Q: What does r²SCAN+rVV10 give for monoclinic As₂Se₃ (#14)?
A: The nearest neighbours (As–Se) is 2.39 Å.